DFT results

AsCa₂CdSb (space group Cmc2₁) was studied in DFT (r2SCAN), where its CBM effective mass equals 0.16 m_e.
Br₆CsPb₂Rb (space group P4/mmm) was studied in SCAN, where its CBM effective mass equals 0.22 m_e.
Within DFT (r2SCAN), Ag₂AlGaO₄ (space group I4̄) is found to have a CBM effective mass of 0.29 m_e.
PtS₃SeSn (space group Cm) was studied in r2SCAN-L (remark: doubtful), where its CBM effective mass equals 0.46 m_e.
AgGaP₂S₆ (space group C2) was studied in r2SCAN+D3(BJ), where its CBM effective mass equals 0.38 m_e.
Cd₂In₃P₃Se₃Zn (space group Cm) was studied in hybrid DFT (HSE06), where its CBM effective mass equals 0.10 m_e.
AgCuIn₂Te₄ (space group I4̄2m) was studied in hybrid DFT (HSE06), where its CBM effective mass equals 0.07 m_e.
F₆Li₂Si (space group P321) was studied in r2SCAN+D3(BJ), where its CBM effective mass equals 0.66 m_e.
CGe (space group P4₂/mnm) was studied in DFT (r2SCAN) (remark: doubtful), where its CBM effective mass equals 0.38 m_e.
Within rVV10, a 2D slab of HfS₅Se₃Sn₃ (space group Pm) (2 monolayers) (remark: doubtful: the gap is so narrow that the bands may be inverted) is found to have a CBM effective mass of 0.35 m_e.
Within hybrid DFT (HSE06), CaCu₂Se₃SiTe (space group Cm) is found to have a CBM effective mass of 0.20 m_e.
Within DFT (r2SCAN), Al2Ga3N3As2 (space group C2) is found to have a CBM effective mass of 0.15 m_e.
Within r2SCAN+D3(BJ)-ATM, BaGeLi₂O₄ (space group I4̄2m) is found to have a CBM effective mass of 0.47 m_e.
Within BEEF-vdW, Cs2InBiI6 (space group R-3) is found to have a CBM effective mass of 0.21 m_e.
Within DFT (r2SCAN), Gd₂O₅Zr (space group Cmcm) is found to have a CBM effective mass of 0.59 m_e.
Within HSE12, Cd₂SSe₂TeZn₂ (space group Amm2) is found to have a CBM effective mass of 0.15 m_e.